crystal; symmetry; theory; ħω_p (intraband, unscreened) [eV]; smallest principal Drude plasma energy ħω_p [eV]; lowest plasmon energy [eV]; absorptance averaged over the solar spectrum in the opaque limit [%]; light transmittance τv of a 10 nm layer [%]; hyperbolic spectral bandwidth Δ(ħω) [eV]
Sc2Rh5Sb; Pbam; r2SCAN meta-GGA; 2.97; 2.51; 11.21; 44; 15; 0.00